First-principles data

crystal & space group & theory & calculated band gap [eV] \\
\hline
ZrTiNi2Ge4 & P4mm & HISS & 0.00 \\
Ti4WPd3 & P4/mmm & r²SCAN+SOC & 0.00 \\
KInO2 & R-3m & GW (G0W0@r²SCAN) & 3.99 \\
Nb2Cu3Ag & P-6m2 & DFT-PBEsol & 0.00 \\